According to rev-vdW-DF2, F adatom defect on a suspended 1T-HfSe<sub>2</sub> monolayer has an equilibrium charge state at midgap of -1 e.

According to rev-vdW-DF2, interstitial Ti inside the layer in free-standing monolayer 2H-WSe2 has an equilibrium charge state at midgap of 0.00 e.

At the dielectric-dependent range-separated hybrid r2SCAN level, an adatom of Au on free-standing monolayer MoS2 (2H) under 2% biaxial tension shows an equilibrium charge state at midgap of 0.00 e, a q<sub>max</sub> (stable charge states) of 1 e and a most negative stable charge state of 0.00 e.

At the dielectric-dependent range-separated hybrid r2SCAN level, Ni-for-Se substitution in a freestanding monolayer of InSe shows an equilibrium charge state at midgap of 0.00 e, a q<sub>max</sub> (stable charge states) of 1 e and a most negative stable charge state of -1 e.